Simulation summary

formula; space group; case; functional; calculated E_g (direct) [eV]
CdZnW2O8; P2; +1.5% uniaxial strain along [010]; HSE06@PBE; 4.758